First-principles data

Q: What does r²SCAN+rVV10//rev-vdW-DF2 give for the reaction Rh(cod)Cp(g) + 29 N2O(g) → Rh(s) + 13 CO2(g) + 11/2 H2(g) + 29 N2(g) + 3 H2O(g) (cod: 1,5-cyclooctadiene) (remark: this method missed its lab check, putting depositions too far uphill)?
A: The reaction energy without zero-point or thermal corrections is -69.42 eV, the reaction free energy at 200 °C with each gas at 1 bar is -85.93 eV, the reaction free energy at 300 °C with each gas at 1 bar is -88.90 eV and the reaction free energy at 400 °C with each gas at 1 bar is -91.94 eV.